First-principles data

With r²SCAN, we obtain for monoclinic Sc2Rh2Zn (space group C2/c, no. 15) an unscreened Drude plasma energy of 3.15 eV, a minimum unscreened plasma energy over polarizations of 2.62 eV, a lowest plasmon excitation energy of 11.76 eV, a total solar absorptance of an opaque surface of 45 %, a light transmittance τv of a 10 nm layer of 23 % and a width of the hyperbolic frequency range of 0.00 eV.
Calculations on SmPdTl (space group P-62m) with r²SCAN yield an unscreened Drude plasma energy of 3.42 eV, a minimum unscreened plasma energy over polarizations of 2.76 eV, a lowest plasmon excitation energy of 11.31 eV, a total solar absorptance of an opaque surface of 45 %, a light transmittance τv of a 10 nm layer of 26 % and a width of the hyperbolic frequency range of 0.00 eV.